Simulation summary

PBEsol run on Ga2Ni2Sr, (001) slab, approximately 9 Å thick, indexed in the unit cell of the ordered structure finished: N(E) within ~0.2 eV of EF = 0.660 states/eV per atom
r2SCAN+D3(BJ)-ATM run on (11-20) CuRu3Ta2Ti2 surface [No. 160], 8.7 Å thick film finished: N(E) within ~0.2 eV of EF = 0.664 states/eV per atom
optB86b-vdW run on (001) Ga6AuRu5 surface [No. 71], 19.1 Å thick film finished: N(E) within ~0.2 eV of EF = 0.606 states/eV per atom
r2SCAN run on EuGa [C2/m] finished: N(E) within ~0.2 eV of EF = 1.024 states/eV per atom, spin polarization near EF = 58.33 %, maximum site-projected spin moment = 6.513 μB
PBEsol run on CuYSi [No. 194] finished: N(E) within ~0.2 eV of EF = 0.435 states/eV per atom
optB86b-vdW run on (10-10) Co2Rh7 surface [No. 162], 7.9 Å thick film (remark: not the ground state) finished: N(E) within ~0.2 eV of EF = 1.718 states/eV per atom, spin polarization near EF = 1.73 %, maximum site-projected spin moment = 1.874 μB
r2SCAN+rVV10 run on (110) NiCoSi surface [No. 62], 8.8 Å thick film finished: N(E) within ~0.2 eV of EF = 0.448 states/eV per atom, spin polarization near EF = -23.01 %, maximum site-projected spin moment = 1.567 μB
LDA run on Al8Ru, (100) slab, ~13 Å slab cut parallel to the {110} planes of the cubic parent structure finished: N(E) within ~0.2 eV of EF = 0.430 states/eV per atom